{"formula": "tellurobismuthite (dibismuth tritelluride)", "case": "interstitial Ta (Taᵢ)", "xc": "DD-RSH-CAM", "nearest-neighbor Ta-Te distance (charge state +4) [angstrom]": 2.81, "nearest-neighbor Ta-Te distance (charge state +3) [angstrom]": 2.83, "nearest-neighbor Ta-Te distance (charge state +2) [angstrom]": 2.83, "nearest-neighbor Ta-Te distance (charge state +1) [angstrom]": 2.78}